DFT results

formula	symmetry	case	method	surface formation energy [J m⁻²]
BiNa<sub>2</sub>O<sub>4</sub>Sb	C2	(100) face, 14.7-Å-thick slab	GGA-PBE	0.41